We ran r2SCAN on the (110) surface of MgAl2SiN4 [I-42m] and found that its surface energy is 2.37 J/m2.
We ran a learned potential, on slabs that it relaxed and DFT didn't on BaB2O4 [Pbcn] and found that its mean surface energy of the equilibrium shape, from slabs that a learned potential relaxed and DFT didn't is 0.56 J/m², its share of the equilibrium shape on its main form of face, from slabs that a learned potential relaxed and DFT didn't is 38 %, its flatness of the equilibrium shape, from slabs that a learned potential relaxed and DFT didn't is 1.47, its elongation of the equilibrium shape, from slabs that a learned potential relaxed and DFT didn't is 1.514 and its sphericity of the equilibrium shape, from slabs that a learned potential relaxed and DFT didn't is 0.84.
When La3Ru (010) [Pnma] is calculated with r2SCAN, the work function is 2.62 eV.
When GaOF (010) [Cmmm] is calculated with r2SCAN, the surface energy is 0.30 J/m2.
We ran r2SCAN+U on LiAg3Mn2O6 [C2/m] and found that its largest atomic moment is 2.69 μB, its magnetisation is 0.00 T and its lead of parallel spins over the best other order is -4 meV per magnetic atom.
When beta-lithium aluminate is calculated with r2SCAN, the formation energy is -2.96 eV/atom. Experiment gives LiAlO2 (phase not stated) a formation enthalpy of -1188.7 kJ/mol, or -3.0799 eV/atom (298 K).
When CaNi10P6 [Pnma] is calculated with r2SCAN, the magnetic moment is 0.00 μB/atom.
We ran HSE06 on Gd15LuBi16O48 [R3] and found that its calculated band gap is 3.87 eV.